Computed values

| compound | case | theory | remark | result |
|---|---|---|---|---|
| Ni(dmap)2 adsorbed on Al/Ni-terminated NiAl(110) precovered with 11.0 H per nm² | 1.64 nm² cell, dmap: 1-dimethylamino-2-propoxide | r²SCAN+rVV10//rev-vdW-DF2 | the same calculation in rev-vdW-DF2 missed its lab check on clean surfaces | ΔE_ads (negative for stable adsorption) -2.32 eV; adsorption energy penalty vs. the clean surface (positive = weaker binding) 0.18 eV |
| Si(100)-(2×1):H surface (initially one H per dimer atom) with HF added at a coverage of 1.7 nm⁻² | recoil ejection of H from the surface, outermost H atom with 1 H-Si bond to the surface, 3.699 eV recoil along the outward surface normal, 1.18 nm² cell, 0 K, single trajectory | r²SCAN molecular dynamics | - | spin moment inside the atomic spheres of the hydrogen at 2.14 fs 0.00 μB; spin moment inside the atomic spheres of the hydrogen at 4.97 fs 0.00 μB; spin moment inside the atomic spheres of the hydrogen at 9.26 fs 0.32 μB; spin moment inside the atomic spheres of the hydrogen at 15.42 fs 0.36 μB |